Relaxed structures from a DFT study of interstitial N at the Si core of the basal 30° Shockley partial in SiC (P63mc)

They can include metastable forms and reference structures, such as a clean host or a free molecule. Learned potentials proposed many of the starting structures, and made any amorphous part.

The defect in the dipole's cell (C448NSi448, charge +3), relaxed in r2SCAN:
897
Lattice="19.1785 -20.1684 -0.681 18.2296 20.1684 0.7312 0 0 12.3107" pbc="T T T"
C 15.397 -0.329 0.103
C 20.701 -0.316 0.054
Si 11.868 0.266 0.054
Si 17.143 0.312 0.055
C 17.273 -17.956 0.162
Si 20.841 -17.332 0.178
C 20.889 -15.442 0.235
Si 19.12 -14.806 0.242
Si 19.098 -4.733 0.243
C 19.047 -2.836 0.179
C 24.4 -2.836 0.23
Si 15.488 -2.218 0.205
Si 20.805 -2.208 0.165
C 25.879 -0.342 0.169
C 15.555 -15.432 0.259
C 13.807 -12.899 0.349
C 19.141 -12.913 0.279
C 24.502 -12.928 0.31
Si 15.591 -12.281 0.311
Si 20.928 -12.291 0.284
C 15.592 -10.401 0.319
C 20.931 -10.399 0.302
Si 17.371 -9.769 0.299
Si 22.713 -9.77 0.326
C 17.361 -7.878 0.288
C 22.703 -7.867 0.326
Si 15.581 -7.258 0.301
Si 20.914 -7.251 0.292
C 15.561 -5.374 0.278
C 20.892 -5.358 0.258
Si 13.779 -4.753 0.316
Si 24.452 -4.729 0.302
C 13.741 -2.862 0.282
Si 10.249 -2.316 0.338
Si 26.17 -2.215 0.284
C 10.257 -10.39 0.422
C 26.288 -10.406 0.385
Si 12.038 -9.768 0.37
Si 28.071 -9.775 0.449
C 12.032 -7.891 0.355
Si 10.252 -7.281 0.416
Si 26.281 -7.228 0.399
C 10.248 -5.412 0.422
C 26.272 -5.306 0.377
C 28.065 -7.856 0.472
Si 8.478 -4.782 0.494
Si 29.887 -4.702 0.529
C 8.486 -2.906 0.533
C 31.665 -5.341 0.58
C 29.921 -2.779 0.571
Si 4.999 -2.221 0.643
Si 8.667 0.248 0.59
C 3.218 -2.844 0.654
Si 31.751 -2.198 0.655
C 5.073 -0.327 0.741
C 31.875 -0.296 0.78
N 27.185 0.014 0.83
Si 3.328 0.313 0.764
Si 35.43 0.324 0.803
Si 30.176 0.377 0.881
C 3.426 2.202 0.861
Si 7.052 2.787 0.933
Si 33.756 2.854 0.925
C 8.848 2.115 0.988
C 30.214 2.256 0.978
C 7.091 4.685 0.992
Si 5.306 5.336 0.957
Si 32.03 5.388 1.043
Si 7.113 7.855 1.039
Si 28.502 2.972 1.131
C 28.485 4.814 1.144
Si 10.699 5.295 1.122
C 10.691 7.212 1.123
Si 26.707 5.431 1.248
C 26.71 7.297 1.234
Si 12.472 7.851 1.206
Si 28.487 7.915 1.166
C 12.464 9.755 1.213
Si 24.924 10.405 1.228
C 24.928 12.282 1.222
Si 12.47 12.921 1.239
C 24.99 2.248 1.346
C 12.499 4.685 1.262
C 23.181 4.755 1.341
Si 16.075 5.352 1.336
C 16.053 7.248 1.287
C 21.384 7.267 1.318
Si 17.826 7.879 1.31
Si 23.15 7.903 1.292
C 17.817 9.768 1.293
C 23.15 9.777 1.268
Si 14.247 10.39 1.259
Si 19.595 10.402 1.293
C 14.25 12.295 1.274
C 19.602 12.294 1.296
Si 17.827 12.916 1.302
Si 23.157 12.912 1.268
C 17.85 14.807 1.327
C 23.173 14.792 1.296
Si 16.081 15.437 1.322
Si 21.41 15.432 1.329
C 14.342 2.191 1.435
Si 12.524 2.786 1.361
Si 17.912 2.839 1.448
Si 23.204 2.878 1.405
C 17.866 4.727 1.372
Si 21.396 5.38 1.359
C 16.128 17.336 1.373
Si 17.926 17.963 1.396
C 19.707 2.215 1.459
C 18.002 19.859 1.471
C 18.059 -0.323 1.604
C 23.279 -0.313 1.63
Si 14.451 0.3 1.614
Si 19.798 0.321 1.578
Si 24.951 0.371 1.598
C 19.933 -17.959 1.7
Si 18.177 -17.325 1.713
C 16.392 -2.846 1.745
C 21.713 -2.833 1.729
Si 18.144 -2.213 1.707
Si 23.472 -2.209 1.739
C 12.664 -0.351 1.702
C 18.218 -15.438 1.773
Si 16.456 -14.798 1.8
Si 21.797 -14.815 1.785
C 16.472 -12.91 1.84
C 21.819 -12.917 1.821
Si 18.256 -12.287 1.823
Si 23.608 -12.298 1.847
C 18.259 -10.401 1.836
Si 20.039 -9.77 1.839
C 14.693 -7.879 1.848
C 20.029 -7.873 1.832
Si 18.245 -7.254 1.822
C 18.223 -5.365 1.793
C 23.571 -5.349 1.843
Si 16.437 -4.739 1.801
Si 21.768 -4.732 1.796
Si 12.827 -2.232 1.813
Si 12.928 -12.267 1.9
C 12.927 -10.397 1.899
C 23.609 -10.399 1.87
Si 14.704 -9.766 1.861
Si 25.392 -9.77 1.916
C 25.385 -7.854 1.927
Si 12.912 -7.262 1.883
Si 23.591 -7.247 1.873
C 12.893 -5.378 1.87
Si 11.112 -4.755 1.944
Si 27.179 -4.682 1.93
C 27.176 -2.749 1.869
Si 9.364 -9.769 1.971
C 9.362 -7.898 1.96
Si 7.588 -7.272 2.02
Si 28.964 -7.235 2.027
C 7.597 -5.4 2.043
C 28.969 -5.318 2.04
C 11.066 -2.831 1.952
Si 5.838 -4.748 2.101
Si 32.581 -4.726 2.14
Si 7.665 -2.258 2.114
Si 29.022 -2.162 2.11
C 5.875 -2.856 2.157
C 32.627 -2.822 2.192
Si 2.35 -2.208 2.203
Si 34.436 -2.204 2.237
C 7.827 -0.367 2.193
C 2.419 -0.314 2.279
C 34.524 -0.306 2.327
Si 0.671 0.32 2.295
Si 6.027 0.287 2.27
C 29.243 -0.265 2.38
Si 32.784 0.336 2.355
Si 27.554 0.472 2.443
C 6.126 2.175 2.438
Si 4.348 2.819 2.419
C 32.854 2.222 2.456
Si 31.121 2.883 2.527
C 4.396 4.713 2.478
Si 9.782 2.726 2.62
C 9.793 4.645 2.625
C 31.13 4.757 2.586
Si 8.002 5.307 2.556
C 8.009 7.22 2.583
C 27.607 2.315 2.668
Si 29.378 5.425 2.675
C 29.376 7.292 2.693
Si 9.793 7.845 2.651
C 9.787 9.755 2.677
Si 11.569 10.388 2.742
Si 25.845 2.926 2.843
C 25.828 4.787 2.807
Si 13.395 5.329 2.804
C 13.376 7.232 2.761
C 24.045 7.282 2.829
Si 15.153 7.867 2.813
Si 25.815 7.911 2.78
C 15.143 9.762 2.805
C 20.485 9.772 2.832
C 25.816 9.777 2.758
Si 16.924 10.396 2.828
Si 22.26 10.407 2.811
C 11.567 12.302 2.764
C 16.93 12.293 2.837
C 22.267 12.291 2.809
Si 15.152 12.914 2.822
Si 20.494 12.917 2.835
C 15.174 14.81 2.846
C 11.608 2.137 2.902
C 15.192 4.715 2.876
C 20.528 4.737 2.912
Si 18.74 5.365 2.903
Si 24.048 5.405 2.86
C 18.722 7.257 2.857
Si 20.49 7.89 2.854
C 20.515 14.803 2.862
Si 18.749 15.436 2.876
C 18.792 17.331 2.927
C 17.039 2.207 2.997
C 22.355 2.229 2.971
Si 15.236 2.825 2.964
Si 20.565 2.853 2.983
C 15.405 -0.334 3.148
Si 17.146 0.312 3.115
Si 22.411 0.339 3.134
C 17.275 -17.956 3.24
Si 20.801 -2.208 3.25
C 20.687 -0.316 3.155
C 26.02 -0.264 3.171
Si 20.843 -17.332 3.253
C 15.557 -15.431 3.336
C 20.89 -15.442 3.312
Si 19.121 -14.806 3.318
C 20.891 -5.358 3.341
Si 19.096 -4.733 3.324
C 13.742 -2.866 3.339
C 19.044 -2.836 3.263
C 24.429 -2.803 3.304
Si 15.488 -2.222 3.271
Si 26.208 -2.163 3.344
Si 11.793 0.256 3.302
C 13.808 -12.899 3.426
C 19.142 -12.913 3.356
C 24.5 -12.925 3.387
Si 15.591 -12.28 3.387
Si 20.929 -12.291 3.361
C 15.592 -10.401 3.393
C 20.931 -10.399 3.38
Si 12.037 -9.769 3.445
Si 17.371 -9.769 3.376
Si 22.713 -9.771 3.405
C 12.032 -7.891 3.432
C 17.361 -7.878 3.365
C 22.702 -7.868 3.407
Si 15.581 -7.259 3.378
Si 20.914 -7.251 3.373
C 15.561 -5.375 3.353
Si 13.78 -4.755 3.388
Si 24.465 -4.713 3.378
C 10.257 -10.391 3.5
C 26.288 -10.406 3.463
Si 28.07 -9.776 3.526
C 28.065 -7.858 3.55
Si 10.252 -7.282 3.483
Si 26.28 -7.23 3.477
C 10.247 -5.415 3.492
C 26.273 -5.313 3.455
Si 8.475 -4.788 3.583
Si 29.891 -4.711 3.605
C 8.474 -2.916 3.644
C 29.927 -2.801 3.65
Si 10.229 -2.315 3.599
C 31.668 -5.347 3.657
C 3.219 -2.844 3.725
Si 5.001 -2.221 3.712
Si 31.752 -2.196 3.735
C 5.083 -0.327 3.784
Si 3.333 0.312 3.821
Si 8.595 0.263 3.839
C 31.872 -0.295 3.874
Si 35.431 0.323 3.884
Si 30.152 0.37 3.905
C 3.43 2.202 3.935
Si 7.038 2.802 4.018
Si 33.757 2.855 4.003
Si 5.302 5.341 4.035
C 8.813 2.138 4.085
C 30.221 2.247 4.062
C 7.083 4.695 4.071
Si 32.032 5.388 4.12
Si 7.112 7.855 4.116
C 10.22 -0.506 4.163
Si 28.502 2.935 4.171
C 28.483 4.79 4.224
Si 10.7 5.295 4.196
C 10.691 7.212 4.199
Si 28.487 7.912 4.243
C 12.505 4.689 4.334
Si 26.71 5.423 4.32
C 26.71 7.292 4.312
Si 12.473 7.851 4.283
C 12.464 9.755 4.291
C 23.15 9.777 4.345
Si 14.248 10.389 4.336
Si 24.925 10.405 4.304
C 24.929 12.282 4.298
Si 12.472 12.918 4.316
Si 23.158 12.912 4.343
C 24.995 2.267 4.426
Si 12.536 2.797 4.433
C 23.182 4.757 4.418
Si 16.073 5.35 4.415
Si 21.397 5.381 4.436
C 16.052 7.247 4.365
C 21.385 7.267 4.396
Si 17.825 7.879 4.387
Si 23.151 7.903 4.369
C 17.817 9.767 4.37
Si 19.595 10.402 4.371
C 14.251 12.293 4.352
C 19.602 12.294 4.374
Si 17.827 12.915 4.38
C 17.85 14.806 4.406
C 23.173 14.793 4.369
Si 16.082 15.436 4.4
Si 21.41 15.432 4.404
C 14.359 2.192 4.508
C 19.704 2.216 4.539
Si 17.909 2.838 4.528
Si 23.207 2.881 4.483
C 17.865 4.726 4.451
C 16.129 17.335 4.451
Si 17.926 17.963 4.475
Si 25.079 0.396 4.614
C 18.002 19.859 4.552
C 18.039 -0.32 4.689
C 23.372 -0.297 4.692
Si 14.536 0.299 4.678
Si 19.785 0.322 4.664
C 19.938 -17.96 4.777
Si 18.181 -17.325 4.789
C 18.22 -15.438 4.85
C 16.381 -2.842 4.825
C 21.732 -2.822 4.805
Si 18.136 -2.21 4.787
Si 23.497 -2.194 4.812
C 12.848 -0.366 4.76
Si 16.459 -14.796 4.876
Si 21.794 -14.812 4.863
C 16.473 -12.908 4.917
C 21.818 -12.914 4.899
Si 18.257 -12.286 4.901
Si 23.608 -12.298 4.925
C 18.259 -10.4 4.914
C 23.609 -10.399 4.949
Si 14.709 -9.772 4.939
Si 20.039 -9.769 4.917
C 14.704 -7.892 4.925
C 20.027 -7.873 4.911
Si 18.243 -7.253 4.901
Si 23.594 -7.242 4.949
C 12.927 -5.417 4.947
C 18.219 -5.364 4.872
C 23.578 -5.338 4.918
Si 16.432 -4.737 4.88
Si 21.776 -4.725 4.873
C 27.189 -2.74 4.937
Si 12.872 -2.259 4.888
Si 12.928 -12.266 4.976
C 12.927 -10.395 4.976
Si 9.365 -9.764 5.048
Si 25.392 -9.77 4.994
C 9.364 -7.889 5.037
C 25.385 -7.854 5.006
Si 12.929 -7.282 4.96
Si 11.152 -4.835 5.019
Si 27.182 -4.685 4.998
C 11.167 -3.007 5.022
Si 7.587 -7.273 5.099
Si 28.965 -7.237 5.105
C 7.589 -5.404 5.123
C 28.97 -5.322 5.117
Si 5.828 -4.754 5.179
Si 32.583 -4.729 5.216
C 5.843 -2.869 5.236
Si 7.602 -2.25 5.196
Si 29.022 -2.19 5.174
C 32.629 -2.826 5.27
Si 2.358 -2.209 5.28
Si 34.438 -2.204 5.315
C 7.615 -0.357 5.293
C 2.44 -0.313 5.355
C 29.17 -0.273 5.388
C 34.525 -0.306 5.407
Si 0.684 0.318 5.371
Si 5.93 0.303 5.361
Si 32.785 0.336 5.42
C 6.102 2.188 5.518
C 32.857 2.223 5.533
Si 4.337 2.831 5.499
Si 31.124 2.885 5.591
C 4.389 4.72 5.557
Si 8.004 5.308 5.633
Si 27.614 0.536 5.749
Si 9.8 2.74 5.687
C 9.798 4.653 5.702
C 31.132 4.758 5.662
Si 29.378 5.42 5.742
C 8.009 7.221 5.661
Si 9.794 7.844 5.729
C 27.599 2.331 5.752
C 13.375 7.23 5.84
C 29.376 7.289 5.768
C 9.787 9.754 5.755
C 25.817 9.779 5.835
Si 11.569 10.387 5.82
C 11.568 12.301 5.841
C 10.244 -0.514 5.901
Si 25.827 2.943 5.926
C 25.829 4.794 5.887
Si 13.392 5.326 5.885
Si 24.046 5.409 5.938
C 18.722 7.257 5.934
C 24.045 7.284 5.907
Si 15.153 7.866 5.891
Si 20.491 7.89 5.931
Si 25.816 7.912 5.856
C 15.143 9.76 5.883
C 20.486 9.773 5.909
Si 16.924 10.395 5.906
Si 22.26 10.407 5.888
C 16.93 12.292 5.914
C 22.268 12.293 5.887
Si 15.153 12.913 5.899
Si 20.495 12.917 5.913
C 15.175 14.809 5.924
C 20.517 14.803 5.94
C 11.639 2.155 5.962
C 22.362 2.231 6.047
Si 15.232 2.825 6.045
C 15.191 4.714 5.957
C 20.53 4.737 5.989
Si 18.741 5.365 5.981
Si 18.751 15.436 5.953
C 18.797 17.331 6.004
C 17.036 2.207 6.079
Si 20.568 2.853 6.06
C 20.717 -0.312 6.221
C 26.077 -0.262 6.242
Si 11.867 0.266 6.209
Si 17.141 0.313 6.215
Si 22.452 0.343 6.193
C 17.279 -17.955 6.315
Si 20.842 -17.331 6.333
C 19.053 -2.833 6.336
Si 20.813 -2.204 6.323
C 15.396 -0.329 6.261
C 15.56 -15.428 6.412
C 20.889 -15.442 6.39
Si 19.121 -14.806 6.397
C 19.142 -12.912 6.435
Si 20.929 -12.29 6.44
C 17.361 -7.878 6.444
Si 20.915 -7.248 6.449
C 15.56 -5.374 6.434
C 20.894 -5.353 6.417
Si 19.099 -4.731 6.4
C 13.741 -2.862 6.438
C 24.447 -2.794 6.382
Si 15.488 -2.218 6.362
Si 26.231 -2.177 6.425
C 13.81 -12.895 6.501
C 24.502 -12.928 6.465
Si 15.593 -12.278 6.465
C 15.593 -10.4 6.474
C 20.932 -10.399 6.458
C 26.288 -10.406 6.541
Si 12.038 -9.767 6.524
Si 17.371 -9.769 6.455
Si 22.713 -9.768 6.482
C 12.032 -7.89 6.51
C 22.704 -7.864 6.483
Si 15.581 -7.258 6.456
C 26.278 -5.307 6.531
Si 13.779 -4.753 6.471
Si 24.471 -4.708 6.455
Si 10.248 -2.316 6.494
C 10.257 -10.387 6.575
Si 28.071 -9.777 6.604
C 28.066 -7.858 6.628
Si 10.252 -7.28 6.571
Si 26.282 -7.229 6.554
C 10.248 -5.412 6.577
Si 8.478 -4.782 6.649
C 31.668 -5.347 6.734
Si 29.891 -4.713 6.68
C 8.485 -2.906 6.688
C 29.926 -2.794 6.723
Si 8.667 0.248 6.745
C 3.219 -2.844 6.809
Si 4.999 -2.221 6.798
Si 31.752 -2.2 6.807
C 5.074 -0.327 6.896
C 31.854 -0.295 6.933
Si 3.329 0.313 6.92
Si 35.439 0.324 6.954
Si 30.143 0.384 6.969
C 3.427 2.202 7.016
C 8.848 2.115 7.144
C 30.218 2.254 7.13
Si 7.052 2.786 7.088
Si 33.763 2.858 7.075
C 7.091 4.684 7.147
Si 5.306 5.336 7.112
Si 32.036 5.394 7.192
Si 7.113 7.855 7.194
Si 28.512 2.955 7.262
C 28.483 4.801 7.3
Si 10.698 5.295 7.277
C 10.691 7.212 7.278
Si 28.488 7.918 7.316
C 12.499 4.685 7.418
Si 26.709 5.431 7.4
C 16.053 7.248 7.443
C 26.711 7.297 7.39
Si 12.473 7.851 7.361
Si 23.15 7.904 7.447
C 12.464 9.755 7.369
C 17.818 9.767 7.448
C 23.15 9.778 7.423
Si 14.248 10.388 7.414
Si 19.595 10.402 7.449
Si 24.925 10.405 7.382
C 14.251 12.293 7.429
C 24.928 12.282 7.376
Si 12.472 12.917 7.393
Si 23.157 12.912 7.423
C 24.998 2.271 7.505
Si 12.523 2.787 7.516
C 17.867 4.727 7.528
C 23.183 4.757 7.497
Si 16.075 5.352 7.492
Si 21.396 5.381 7.515
C 21.385 7.267 7.474
Si 17.826 7.879 7.465
C 19.602 12.294 7.452
Si 17.827 12.915 7.457
C 17.851 14.806 7.483
C 23.173 14.792 7.451
Si 16.083 15.435 7.476
Si 21.41 15.432 7.484
C 16.131 17.334 7.527
C 14.341 2.191 7.591
C 19.709 2.216 7.614
Si 17.913 2.84 7.604
Si 23.205 2.882 7.563
Si 17.928 17.963 7.551
C 18.009 19.859 7.625
Si 19.807 0.323 7.736
Si 25.092 0.407 7.696
C 18.066 -0.321 7.761
C 23.391 -0.296 7.764
Si 14.449 0.3 7.771
C 19.934 -17.959 7.856
Si 18.178 -17.324 7.867
C 18.219 -15.438 7.928
Si 21.797 -14.815 7.941
C 18.223 -5.364 7.948
Si 21.778 -4.723 7.95
C 16.394 -2.845 7.9
C 21.739 -2.82 7.881
Si 18.147 -2.21 7.863
Si 23.507 -2.194 7.891
C 12.663 -0.35 7.858
Si 16.458 -14.797 7.955
C 16.473 -12.909 7.995
C 21.82 -12.917 7.976
Si 18.257 -12.286 7.979
Si 23.608 -12.298 8.002
C 18.26 -10.4 7.991
C 23.61 -10.399 8.025
Si 14.705 -9.764 8.017
Si 20.039 -9.769 7.994
C 14.694 -7.878 8.003
C 20.029 -7.872 7.987
Si 12.913 -7.261 8.038
Si 18.245 -7.252 7.978
Si 23.594 -7.24 8.026
C 12.893 -5.378 8.025
C 23.581 -5.335 7.993
Si 16.437 -4.738 7.957
C 27.194 -2.737 8.02
Si 12.826 -2.232 7.969
Si 12.932 -12.261 8.052
C 12.929 -10.392 8.054
Si 9.364 -9.768 8.125
Si 25.393 -9.769 8.072
C 9.362 -7.897 8.115
C 25.386 -7.851 8.083
Si 11.112 -4.755 8.1
Si 27.184 -4.685 8.078
C 11.066 -2.831 8.108
Si 7.588 -7.272 8.175
Si 28.965 -7.237 8.183
C 7.597 -5.4 8.198
C 28.972 -5.319 8.194
Si 5.838 -4.748 8.256
Si 32.583 -4.728 8.292
C 5.875 -2.856 8.312
C 32.63 -2.824 8.343
Si 7.665 -2.258 8.27
Si 29.026 -2.189 8.253
C 7.827 -0.367 8.348
Si 2.35 -2.208 8.358
Si 34.44 -2.204 8.389
C 2.421 -0.314 8.435
C 29.173 -0.265 8.45
Si 0.674 0.32 8.45
Si 6.027 0.287 8.426
C 34.534 -0.305 8.472
Si 32.8 0.341 8.48
C 6.126 2.174 8.594
C 32.861 2.227 8.603
Si 4.348 2.819 8.574
C 4.396 4.712 8.634
Si 31.135 2.899 8.661
C 31.136 4.769 8.732
Si 8.002 5.307 8.711
C 8.009 7.22 8.738
C 27.604 2.344 8.829
Si 9.781 2.726 8.775
C 9.793 4.645 8.78
Si 29.388 5.446 8.812
C 29.38 7.306 8.839
Si 9.793 7.845 8.807
C 9.787 9.755 8.833
Si 27.628 0.546 8.88
C 13.376 7.232 8.917
Si 25.815 7.914 8.935
C 25.816 9.779 8.913
Si 11.569 10.388 8.898
C 11.568 12.301 8.919
Si 25.826 2.947 9.01
C 15.193 4.715 9.031
C 25.829 4.797 8.966
Si 13.395 5.329 8.959
Si 24.045 5.41 9.017
C 18.722 7.257 9.012
C 24.045 7.285 8.985
Si 15.153 7.867 8.969
Si 20.49 7.89 9.009
C 15.143 9.761 8.961
C 20.486 9.772 8.987
Si 16.924 10.395 8.983
Si 22.26 10.407 8.966
C 16.93 12.293 8.992
C 22.267 12.292 8.965
Si 15.153 12.913 8.977
Si 20.494 12.917 8.991
C 15.175 14.81 9.001
C 20.515 14.802 9.018
Si 18.75 15.436 9.031
C 11.608 2.137 9.058
C 22.362 2.229 9.125
Si 15.236 2.826 9.119
Si 20.568 2.852 9.138
C 20.53 4.737 9.067
Si 18.741 5.364 9.059
C 18.793 17.331 9.083
C 17.039 2.207 9.151
C 15.405 -0.333 9.303
C 20.723 -0.312 9.297
C 26.077 -0.257 9.324
Si 17.147 0.312 9.268
Si 22.463 0.339 9.276
C 17.275 -17.955 9.394
Si 20.843 -17.332 9.409
C 19.053 -2.833 9.414
Si 15.489 -2.221 9.426
Si 20.813 -2.204 9.4
C 15.556 -15.43 9.491
C 20.89 -15.442 9.468
Si 19.121 -14.806 9.474
C 19.142 -12.913 9.512
C 24.5 -12.925 9.543
Si 15.592 -12.279 9.542
Si 20.928 -12.291 9.517
C 15.593 -10.4 9.549
C 20.931 -10.399 9.534
Si 17.371 -9.769 9.531
C 17.361 -7.878 9.52
Si 15.582 -7.258 9.534
Si 20.915 -7.249 9.526
C 15.561 -5.374 9.508
C 20.894 -5.354 9.492
Si 13.78 -4.755 9.543
Si 19.099 -4.73 9.477
Si 24.471 -4.709 9.535
C 13.742 -2.866 9.494
C 24.448 -2.793 9.463
Si 26.231 -2.172 9.51
Si 11.792 0.256 9.458
C 13.808 -12.896 9.581
C 26.288 -10.405 9.618
Si 12.038 -9.767 9.601
Si 22.713 -9.77 9.558
C 12.033 -7.89 9.587
C 22.703 -7.867 9.558
Si 10.252 -7.282 9.639
Si 26.282 -7.227 9.633
C 10.247 -5.415 9.647
C 26.279 -5.303 9.61
C 10.258 -10.388 9.655
Si 28.071 -9.776 9.682
C 28.066 -7.856 9.706
Si 8.475 -4.788 9.738
C 31.667 -5.345 9.812
Si 29.892 -4.71 9.758
C 8.474 -2.916 9.799
C 29.926 -2.791 9.799
Si 10.228 -2.315 9.754
C 3.219 -2.844 9.881
Si 5.001 -2.221 9.867
Si 31.757 -2.197 9.881
C 5.083 -0.327 9.94
C 31.899 -0.292 9.987
Si 3.332 0.312 9.977
Si 8.595 0.263 9.995
Si 35.432 0.324 10.035
Si 30.214 0.401 10.007
C 3.429 2.202 10.091
C 8.813 2.139 10.24
C 30.228 2.274 10.191
Si 7.038 2.802 10.173
Si 33.759 2.856 10.155
C 7.083 4.695 10.226
Si 5.302 5.341 10.191
C 10.219 -0.506 10.318
Si 28.529 3.02 10.31
Si 32.033 5.392 10.273
Si 7.112 7.855 10.272
C 28.497 4.845 10.36
Si 10.7 5.295 10.352
C 10.691 7.212 10.354
Si 12.473 7.851 10.439
Si 28.489 7.917 10.396
C 12.464 9.755 10.447
C 12.505 4.689 10.489
Si 26.709 5.438 10.478
C 16.052 7.247 10.521
C 26.71 7.302 10.468
Si 17.826 7.879 10.543
Si 23.15 7.905 10.525
C 17.817 9.767 10.526
C 23.15 9.778 10.501
Si 14.248 10.389 10.492
Si 19.595 10.402 10.527
Si 24.925 10.406 10.46
C 14.251 12.294 10.507
C 19.602 12.294 10.53
C 24.929 12.283 10.453
Si 12.472 12.919 10.471
Si 17.827 12.916 10.535
Si 23.158 12.912 10.498
C 23.173 14.793 10.524
C 24.994 2.271 10.58
Si 12.536 2.797 10.588
Si 23.204 2.88 10.641
C 17.865 4.726 10.606
C 23.182 4.757 10.575
Si 16.073 5.35 10.57
Si 21.396 5.381 10.593
C 21.385 7.267 10.551
C 17.85 14.806 10.561
Si 16.082 15.437 10.555
Si 21.41 15.433 10.56
C 16.128 17.336 10.606
Si 17.926 17.963 10.63
C 14.359 2.192 10.663
C 19.705 2.215 10.691
Si 17.909 2.838 10.681
C 18.003 19.859 10.706
C 18.045 -0.32 10.835
C 23.393 -0.3 10.849
Si 14.536 0.299 10.832
Si 19.793 0.32 10.808
Si 25.104 0.406 10.811
C 19.936 -17.96 10.933
Si 18.178 -17.326 10.946
Si 18.138 -2.21 10.939
C 12.848 -0.366 10.915
C 18.218 -15.439 11.006
Si 16.456 -14.798 11.033
Si 21.794 -14.812 11.019
C 18.22 -5.364 11.025
Si 16.432 -4.737 11.034
Si 21.775 -4.727 11.026
C 16.382 -2.842 10.978
C 21.731 -2.823 10.956
Si 12.872 -2.259 11.043
Si 23.496 -2.2 10.971
C 16.471 -12.909 11.073
C 21.818 -12.914 11.054
Si 12.929 -12.263 11.133
Si 18.256 -12.287 11.057
Si 23.608 -12.298 11.08
C 12.928 -10.393 11.132
C 18.259 -10.4 11.069
C 23.609 -10.399 11.103
Si 14.709 -9.771 11.094
Si 20.039 -9.77 11.071
Si 25.393 -9.77 11.149
C 14.705 -7.891 11.081
C 20.028 -7.873 11.064
Si 12.93 -7.282 11.116
Si 18.243 -7.253 11.055
Si 23.592 -7.246 11.101
C 12.927 -5.417 11.103
C 23.576 -5.347 11.065
C 27.187 -2.719 11.108
Si 9.365 -9.764 11.204
C 9.365 -7.89 11.193
C 25.386 -7.853 11.159
Si 11.152 -4.835 11.174
Si 27.183 -4.679 11.16
C 11.167 -3.007 11.177
Si 7.587 -7.274 11.255
Si 28.964 -7.234 11.261
C 7.589 -5.404 11.278
C 28.97 -5.314 11.273
Si 5.828 -4.754 11.334
Si 29.028 -2.176 11.331
Si 32.581 -4.725 11.371
C 5.843 -2.869 11.392
C 32.626 -2.819 11.422
Si 2.357 -2.208 11.436
Si 7.602 -2.25 11.351
C 7.615 -0.357 11.448
Si 34.436 -2.203 11.469
C 2.438 -0.313 11.511
C 29.307 -0.267 11.454
Si 0.681 0.318 11.527
Si 5.93 0.303 11.517
C 34.523 -0.305 11.557
Si 32.787 0.34 11.571
C 6.102 2.188 11.674
C 32.854 2.224 11.686
Si 4.337 2.831 11.655
Si 31.124 2.887 11.75
C 4.389 4.72 11.712
Si 27.875 0.687 11.83
C 27.628 2.441 11.84
Si 9.8 2.74 11.843
C 31.131 4.76 11.817
Si 8.004 5.308 11.788
C 8.009 7.221 11.816
C 9.798 4.653 11.857
Si 29.383 5.436 11.901
C 29.378 7.299 11.924
Si 9.794 7.845 11.884
C 9.787 9.755 11.911
C 25.827 4.796 12.045
Si 13.393 5.326 12.04
C 13.375 7.23 11.995
Si 15.153 7.866 12.046
Si 25.815 7.916 12.014
C 15.143 9.761 12.038
C 25.817 9.782 11.991
Si 11.569 10.389 11.975
Si 22.26 10.408 12.044
C 11.567 12.304 11.997
C 22.268 12.293 12.042
C 10.244 -0.514 12.057
C 11.639 2.155 12.117
Si 25.827 2.942 12.078
C 15.191 4.714 12.112
C 20.528 4.737 12.144
Si 18.741 5.365 12.136
Si 24.045 5.41 12.095
C 18.722 7.257 12.09
C 24.044 7.285 12.062
Si 20.49 7.89 12.087
C 20.486 9.773 12.065
Si 16.924 10.395 12.061
C 16.929 12.293 12.07
Si 15.152 12.914 12.055
Si 20.495 12.918 12.068
C 15.174 14.811 12.079
C 20.517 14.804 12.095
Si 18.751 15.437 12.109
C 17.037 2.207 12.233
C 22.355 2.228 12.2
Si 15.233 2.824 12.199
Si 20.566 2.852 12.214
C 18.796 17.332 12.16
Si 22.433 0.336 12.345
